Computed values

Compound  Space group  Method  Remark  Average electron effective mass [m₀]
BeZnTe2  Pmn21  r²SCAN  -  0.39
ordered In0.2Al0.8Sb  Imm2, no. 44  GGA-PBEsol  doubtful  0.07
InGaS2  P3m1  r²SCAN+D3(BJ)  -  0.20
LaYNb2O8  I-4  GGA-PBEsol  doubtful  2.91
BeCd3STe3  R3m, no. 160  PBEsol+U  -  0.09
Mg3SSe2  P3m1  r²SCAN+D3(BJ)-ATM  -  0.24
SrCa4O5  C2/m  r²SCAN+D4  doubtful  0.56
ordered Hg0.25Zn0.75Te  Pmm2, no. 25  optB88-vdW  -  0.04